Crystal & Symmetry & Case & Method & Result \\
\hline
CaMgZn2Se4 & Amm2 & - & GGA-PBEsol & highest phonon frequency at q = 0 for the cell used in the calculation 280.0 1/cm \\
As1 Nb4 P3 & Pmm2, orthorhombic & neutral Nb vacancy (site 6 of 6), 32-atom cell & HSE06 hybrid DFT & calculated energy of the lowest unoccupied state relative to the highest occupied state 0.000 eV \\
wolframite-type scandium orthotantalate & - & Mo incorporated on the Ta sublattice, 1 in 4 & HSE06 hybrid DFT & calculated largest energy gap near the Fermi level 2.239 eV; calculated energy of the lowest unoccupied state relative to the highest occupied state 1.891 eV; net spin magnetization integrated over the cell 1 μ_B; largest single-site spin moment (m_max) 0.826 μ_B \\
lanthanum nickel germanide La3Ni2Ge2 & Immm, orthorhombic & - & DFT-LDA & density of states N(E) averaged over approximately EF ± 0.2 eV 0.909 states/eV per atom \\